adsorbate-free Y₂O₃(111) (bixbyite), reaction Y* + Al(C2H5)3(g) → [1 Al in Y's place]* + Y(C2H5)3(g) at a top Y atom (originally bonded to 5 O), 1.94 nm² slab cell by rev-vdW-DF2//r2SCAN+rVV10 (remark: not checked against measurements) -> reaction energy of the conversion 3.11 eV